- a 3-atom Pd cluster on bare β-Si3N4(0001), lowest flat-lying form: r2SCAN+rVV10 (remark: the surface is metastable, as it has a lower form) shortest Pd-Pd distance within the cluster 2.62 Å, shortest distance to a surface N atom 2.02 Å, net Bader charge on the cluster -0.39 e, net Hirshfeld spin moment on the cluster 0.0 μB, adhesion energy against the free cluster frozen in this shape (positive if bound) 10.24 eV
- cluster of 6 palladium atoms on hydroxylated monoclinic HfO2(-111) with 2.3 terminal OH per nm² and 2.3 bridging OH per nm², lowest-energy flat-lying configuration: r2SCAN+rVV10 shortest Pd-Pd distance within the cluster 2.46 Å, shortest distance to a surface O atom 2.10 Å, net Bader charge on the cluster 0.02 e, net Hirshfeld spin moment on the cluster 0.0 μB, adhesion energy against the free cluster frozen in this shape (positive if bound) 5.84 eV